{"compound": "HfZr2S6", "space_group": "P-3m1", "method": "MACE-MPA-0 (machine-learned potential)", "remark": "without LO-TO splitting", "highest-frequency Γ mode without LO–TO splitting [cm^-1]": 328}
{"compound": "PbSn2SSe2", "space_group": "P-3m1", "system": "-3.6% biaxial strain in the (11-20) plane, other dimensions held", "method": "PET-OMat-S (machine-learned potential)", "remark": "without LO-TO splitting", "highest-frequency Γ mode without LO–TO splitting [cm^-1]": 211}